Calculated properties

We ran Stillinger-Weber (force field) on Cd3HgS3Te (R3m) and found that its bulk modulus is 56 GPa.
When PbCdSn2Se4 (C2/m) is calculated with M06-2X, the calculated Eg (direct) is 3.036 eV.
When Cd3Se4Zn (R3m) (at 3 GPa) is calculated with HSE06, the volumetric strain is -5.003 %.
When Co5Ge4NiPd2 (Fmm2) is calculated with PBEsol, the bulk modulus is 185 GPa.
When Cd2S4Se3Zn5 (R3m) is calculated with r2SCAN, the electron effective mass is 0.16 m_e.
When P2Sn2Te5 (P-3m1) is calculated with HSE06 (remark: doubtful), the calculated band-gap energy is 0.2 eV.
We ran MACE-MPA-0+D3(BJ) (machine-learned potential) on V4IBr7 (P3m1) (remark: not the ground state) and found that its bulk modulus is 16 GPa.
We ran PBEsol on Ge2NSc2Y2 (I4/mmm) and found that its calculated band-gap energy is 0.0 eV.